First-principles data

Within DFT-HSE06, InAl2NAs2 (Imm2) (-0.75% biaxial strain in the (100) plane) is found to have a volume per atom of 19.4 Å^3/atom.